r2SCAN meta-GGA gives V$_{11}$Hf$_9$Si$_{10}$ (Pmm2) a formation energy from the elements of -0.75 eV/atom. r2SCAN meta-GGA predicts that HoLaTl$_2$O$_6$ (Pc) has a formation energy from the elements of -2.25 eV/atom. r²SCAN+rVV10 predicts that Sc$_2$Ge$_3$Br (Cmcm) has a formation energy from the elements of -0.89 eV/atom. r2SCAN meta-GGA predicts that GaNiTa (Cmcm) has a formation energy from the elements of -0.39 eV/atom. r2SCAN meta-GGA predicts that C14 Co$_3$Mo$_2$Si has a formation energy from the elements of -0.18 eV/atom. r2SCAN meta-GGA gives ZrLaO$_3$ (Pnma) a formation energy from the elements of -3.47 eV/atom. r²SCAN+rVV10 predicts that Co$_2$AgSe$_4$ (C2/m) has a formation energy from the elements of -0.27 eV/atom. r2SCAN meta-GGA gives KNaLa$_2$AgB$_3$O$_9$ (Ima2) a formation energy from the elements of -2.69 eV/atom. r2SCAN meta-GGA gives PtSc$_2$ThSrGeN (P4/nmm) a formation energy from the elements of -1.30 eV/atom. r2SCAN meta-GGA gives BaCa5YBi2AlO6 (Cmcm) a formation energy from the elements of -2.67 eV/atom. r²SCAN+U gives Cr2TiO5 (C2/c) a formation energy from the elements of -2.67 eV/atom. r2SCAN meta-GGA predicts that Hf$_6$Lu$_8$O$_{23}$ (P1) (spin-paired calculation) has a formation energy from the elements of -3.76 eV/atom.